Calculations on an O atom (neighbours Ga at 1.83 Å (which has 4 O), Ga at 1.88 Å (5 O), Ga at 1.91 Å (4 O); 3.2 Å from the defect) at an O vacancy (charge 0; the missing O was bonded to 2 Ga and 1 Zn; nearest metals Ga at 1.5 Å, Ga at 1.6 Å, Zn at 3.3 Å, Ga at 3.3 Å and Ga at 3.5 Å) in amorphous gallium zinc oxide with an atomic Ga:Zn ratio of 2:1 with DFT-r2SCAN (remark: not checked against measurements; a learned potential made the glass; with the core hole its sign may differ) yield a ΔEB(O 1s, initial state) with respect to the pristine-film O average of -0.24 eV and an O 1s binding energy shift without final-state effects, relative to the same atom in the absence of the defect of -0.46 eV.

Calculations on an O atom (bonded to 4 In; 3.54 Å from the defect) at an O vacancy (charge +2; the missing O was bonded to 2 In and 1 Ga; nearest metals In at 2.2 Å, In at 2.2 Å, Ga at 2.9 Å, In at 3.1 Å and Ga at 3.2 Å) in amorphous indium gallium oxide with an atomic In:Ga ratio of 2:1 with DFT-r2SCAN (remark: not checked against measurements; a learned potential made the glass; without the cell's charged background, about 0.2 eV higher per unit of positive charge; with the core hole its sign may differ) yield a ΔEB(O 1s, initial state) with respect to the pristine-film O average of -0.47 eV and an O 1s binding energy shift without final-state effects, relative to the same atom in the absence of the defect of 0.12 eV.

Calculations on an O atom (bonded to 4 In; 3.46 Å from the defect) at an O vacancy holding two H (charge +2; as one H on metal and a hydroxyl; the missing O was bonded to 2 In and 1 Zn; nearest metals Zn at 1.8 Å, In at 2.2 Å, In at 2.5 Å, In at 3.4 Å and In at 3.4 Å) in amorphous indium zinc oxide with an atomic In:Zn ratio of 5:1 with DFT-r2SCAN (remark: not checked against measurements; a learned potential made the glass; without the cell's charged background, about 0.2 eV higher per unit of positive charge; with the core hole its sign may differ) yield a ΔEB(O 1s, initial state) with respect to the pristine-film O average of -0.16 eV and an O 1s binding energy shift without final-state effects, relative to the same atom in the absence of the defect of -0.05 eV.

With DFT-r2SCAN, we obtain for an O atom (bonded to 3 Ga; 2.93 Å from the defect) at an O vacancy holding two H (charge 0; as two H on metals; the missing O was bonded to 3 Ga; nearest metals Ga at 1.9 Å, Ga at 2.2 Å, Ga at 2.6 Å, Ga at 2.7 Å and Ga at 2.9 Å) in amorphous Ga₂O₃ (remark: not checked against measurements; a learned potential made the glass; with the core hole its sign may differ) a ΔEB(O 1s, initial state) with respect to the pristine-film O average of -0.10 eV and an O 1s binding energy shift without final-state effects, relative to the same atom in the absence of the defect of 0.20 eV.

Calculations on an O atom (bonded to 2 In and 1 Ga; 2.81 Å from the defect) at an O vacancy holding one H (charge +1; as H on metal; the missing O was bonded to 1 In and 3 Ga; nearest metals Ga at 1.9 Å, Ga at 1.9 Å, Ga at 2.4 Å, In at 2.7 Å and Ga at 3.2 Å) in amorphous indium gallium oxide with an atomic In:Ga ratio of 1:2 with DFT-r2SCAN (remark: not checked against measurements; a learned potential made the glass; without the cell's charged background, about 0.2 eV higher per unit of positive charge; with the core hole its sign may differ) yield a ΔEB(O 1s, initial state) with respect to the pristine-film O average of -0.41 eV and an O 1s binding energy shift without final-state effects, relative to the same atom in the absence of the defect of 0.20 eV.

With DFT-r2SCAN, we obtain for an O atom (bonded to 2 Ga and 1 Zn; 2.96 Å from the defect) at an O vacancy (charge 0; the missing O was bonded to 2 Ga and 1 Zn; nearest metals Ga at 1.6 Å, Zn at 1.7 Å, Ga at 2.8 Å, Zn at 3.0 Å and Ga at 3.2 Å) in amorphous gallium zinc oxide with an atomic Ga:Zn ratio of 1:1 (remark: not checked against measurements; a learned potential made the glass; with the core hole its sign may differ) a ΔEB(O 1s, initial state) with respect to the pristine-film O average of -0.18 eV and an O 1s binding energy shift without final-state effects, relative to the same atom in the absence of the defect of -0.05 eV.

Calculations on an O atom (bonded to 3 Ga; 3.48 Å from the defect) at interstitial H (charge -1; as a hydroxyl; nearest metals Zn at 2.4 Å, Zn at 2.4 Å, Zn at 2.4 Å, Zn at 2.7 Å and Ga at 2.9 Å) in amorphous Ga-Zn oxide (Ga:Zn = 1:2) with DFT-r2SCAN (remark: not checked against measurements; a learned potential made the glass; it may ionize in a larger cell; metals trap two of the electrons, and in HSE06 such forms are almost never as stable as charge +1; includes a lasting rearrangement of the glass; without the cell's charged background, about 0.2 eV higher per unit of positive charge; with the core hole its sign may differ) yield a ΔEB(O 1s, initial state) with respect to the pristine-film O average of -0.13 eV and an O 1s binding energy shift without final-state effects, relative to the same atom in the absence of the defect of 0.06 eV.

With DFT-r2SCAN, we obtain for an O atom (bonded to 3 In; 2.74 Å from the defect) at an O vacancy holding one H (charge +1; as H on metal; the missing O was bonded to 4 In; nearest metals In at 1.9 Å, In at 2.3 Å, In at 2.6 Å, In at 2.8 Å and In at 3.3 Å) in amorphous indium gallium oxide with an atomic In:Ga ratio of 3:1 (remark: not checked against measurements; a learned potential made the glass; without the cell's charged background, about 0.2 eV higher per unit of positive charge; with the core hole its sign may differ) a ΔEB(O 1s, initial state) with respect to the pristine-film O average of -0.21 eV and an O 1s binding energy shift without final-state effects, relative to the same atom in the absence of the defect of 0.24 eV.